First-principles data

Within r2SCAN on HSE06 geometries, the F–vacancy complex (F$_{O}$–V$_{Al}$) in alpha-Al$_{2}$O$_{3}$ [R-3c] (charge 0, spin 1, about C1 symmetry, nucleus: Al with 6 O at 1.84 to 2.00 Å, 1.87 Å from the atom with the most spin) is found to have an e²qQ/h of ²⁷Al of -1.92 MHz and a net unpaired spin inside the atomic Voronoi polyhedron of -0.005 electrons.